crystal  case  method  C-O internuclear distance across the new bond in the optimized product structure [Å]  H-O internuclear distance across the new bond in the optimized product structure [Å]
α-Al2O3(0001), hydroxylated, 15.3 bridging OH groups/nm²  reaction O-AlMe(OiPr)* + O3 → O-AlMe(OCMe2-OOOH)* (oxidant's insertion; following O-H* + AlMe2(OiPr) → O-AlMe(OiPr)* + CH4; the grafted Al is bonded to one O and one OH of the surface), 1.37 nm² cell  r2SCAN+rVV10  1.51  0.97